- interstitial H in amorphous InGaZnO4, charge +1, as a hydroxyl whose O is bonded to Zn at 2.00 Å, In at 2.17 Å, with the next O 2.23 Å from H: r²SCAN (remark: a learned potential made the glass; this method's wavenumbers just missed their lab check) harmonic wavenumber of the O–H stretching mode 3659 cm⁻¹, O–H bond distance 0.970 Å, net charge on H by Bader partitioning 0.59 e